We ran r2SCAN ΔSCF on r2SCAN+rVV10 geometries on a B atom (in C6H19BHfN3O2; bonded to 2 O, and to O of the surface) of the adsorbed product of the step B-O-H* + Hf(NMe2)4 → B-O-Hf(NMe2)3* + HNMe2 (earlier: BCl3 binds at O-H and loses Cl as HCl, then H2O replaces the grafted group's Cl with OH, releasing HCl (twice)) on hydroxylated α-cristobalite SiO$_{2}$(101) (single silanols, 4.9 OH/nm²) (coverage 0.61 per nm²) (remark: not checked against measurements; the product may have lower forms) and found that its initial-state contribution to the boron 1s chemical shift from boron with 3 bonded chlorine neighbours in BCl$_{3}$ vapour is -1.63 eV.

When an In atom (bonded to 5 O; 3.97 Å from the defect) at an O vacancy (charge +2; the missing O was bonded to 4 In; nearest metals In at 2.4 Å, In at 2.4 Å, In at 2.5 Å, In at 2.7 Å and Zn at 3.0 Å) in a-In-Zn-O (cation ratio In:Zn = 1:2) is calculated with HSE06 on r2SCAN geometries (remark: such values missed their lab check, which had only other elements; a learned potential made the glass; the structure isn't a minimum in HSE06), the QCC C_Q for In-115 is 259 MHz.

We ran r2SCAN+rVV10 on a free-standing (011) film of 8 cation layers cut from non-polar orthorhombic (Pbcn) ZrO2 (indexed on a 5.0 × 5.6 × 5.2 Å cell, bare) (remark: not checked against measurements; the Pbcn crystal isn't quite a minimum; the film left that phase as it relaxed, and what it became depends on the search) and found that its ⟨M–O⟩ bond length of 2-coordinated surface O atoms is 2.01 Å, its avg. Bader charge of surface O (CN = 2) is -1.27 e, its ⟨M–O⟩ bond length of 3-coordinated surface O atoms is 2.09 Å and its avg. Bader charge of surface O (CN = 3) is -1.31 e.

We ran HSE06 on a-In-Ga-Zn-O (In:Ga:Zn = 2:3:1) containing an O_i defect (at a site where it rests at charge 0 as a peroxide ion, with O bonded to Ga at 1.93 Å, Ga at 1.96 Å, and O bonded to Ga at 2.00 Å, Ga at 2.07 Å, Fermi level at the conduction band minimum, against ½O2) (remark: a learned potential made the glass; not checked against measurements, and a related check on crystals missed; a single hole may be bound too weakly; one site in one model; includes a lasting rearrangement of the glass) and found that its charged-state formation energy (q = -1) is 0.72 eV.

We ran r2SCAN on the complex of F with a Si dangling bond (three Si neighbors) in the vicinity of the Si(001)/HfO$_{2}$ interface (0.6 Å into the Si from interface 1, the upper (001) face of Si against HfO2) (remark: one site in one model; the site was built around H, so may be tight; a lower structure may be missing; not checked against measurements) and found that its defect passivation energy with chemical potentials set by F$_{2}$ molecules (Fermi energy at Si midgap, negative if exothermic) is -4.61 eV and its reaction energy for passivation by HF with release of 1/2 H$_{2}$ (E$_{F}$ at Si mid-gap, negative = exothermic) is -1.79 eV.

We ran transition-state theory on r2SCAN-D4//PBE0-D3(BJ) on the gas-phase reaction Ta(NtBu)(NEtMe)3 + NH3 → Ta(NtBu)(NH2)(NEtMe)2 + HNEtMe (remark: not checked against measurements; the barrier from the reactants' complex may be much higher) and found that its log10 k$_{eff}$ (s⁻¹) per molecule at 100 Pa co-reactant pressure and 200 °C is -1.1, its log10 k$_{eff}$ (s⁻¹) per molecule at 100 Pa co-reactant pressure and 300 °C is -0.6 and its log10 k$_{eff}$ (s⁻¹) per molecule at 100 Pa co-reactant pressure and 400 °C is -0.3.

We ran dielectric-dependent range-separated hybrid r2SCAN on Mg_B defect in a freestanding h-BN monolayer and found that its q at E$_{F}$ = E$_{VBM}$ + E$_{g}$/2 is -1 e, its maximum stable charge state is 1 e and its smallest stable q (signed) is -1 e.

We ran ωB97M-V//r2SCAN+rVV10 on the ligand transfer F* + BCl3 → Cl* + BFCl2, which hands Cl to a top Mg atom (originally bonded to 5 F) on (110)-oriented MgF$_{2}$ surface (1.58 nm² cell) (remark: r2SCAN+rVV10 missed its lab check on barriers; a higher saddle may lie on the way; no saddle was found; the ligand ends on another atom) and found that its E$_{a}$,overall (largest rise from any state to a later one, incl. desorption) is 0.55 eV.

We ran HSE06 on r2SCAN+rVV10 geometries on Be-doped layered hexagonal Zn$_{0.67}$Mg$_{0.33}$O (16.7% of cation sites, layers held flat) (stress-free, one quasi-random Zn24Mg16Be8O48 cell) (remark: not checked against measurements) and found that its relative energy with respect to the wurtzite phase is 112.0 meV per formula unit.

When the gas-phase dissociation Ga(CH2Ph)Cl2 → Ga(CH2Ph)Cl + Cl is calculated with ωB97M-V//ωB97X-D3(BJ) (remark: not checked against measurements), the dissociation energy at 0 K is 4.28 eV.

We ran PBE0-D3(BJ)/SMD//B3LYP-D4 with no outer waters on the aqueous conversion of [Mn(NH2OH)(OH)(H2O)4]⁺ (octahedral, sextet, ligand bound by 1 amine N, protonated at O on N) to [Mn(NH2O)(H2O)4]⁺ (trigonal bipyramidal, sextet, ligand bound by 1 O on N) (balanced by liquid water; ligand, in any protonation state: hydroxylamine) (remark: not checked against measurements) and found that its standard free energy change ΔG° at 25 °C is 22.6 kJ/mol.

We ran r2SCAN+rVV10 on the band of the symmetric Si-H stretch of SiH3 bonded to Ge (one mode per cell) at the reacting site after the step Si2H6(g) → SiH3* + SiH3* (at the two atoms of one dimer (bare Si and bare Ge)) on otherwise H-terminated Si(001)-2×1 (2.4 nm² cell) (remark: not checked against measurements; this method's intensities are noisy on Si and Ge, and weak ones by twofold or more; the product may have lower forms) and found that its IR intensity per cell with the field normal to the surface is 19 km/mol.